{"formula": "orthorhombic Al4IrLa", "sg": "Cmcm, orthorhombic", "xc": "r2SCAN", "mean atomic volume [Å³/atom]": 20}